- AsInSr in P3m1: PET-OMat-S (machine-learned potential) (remark: without LO-TO splitting) top optical phonon 155 cm⁻¹
- AlIrMnPt in F-43m: DFT (PBEsol) (remark: without LO-TO splitting) top optical phonon 294 cm⁻¹
- H2SeSr2 in I4/mmm: HSE06 hybrid DFT (remark: without LO-TO splitting) top optical phonon 948 cm⁻¹
- B4PAs2Sb in Pmm2: r2SCAN meta-GGA (remark: without LO-TO splitting) top optical phonon 760 cm⁻¹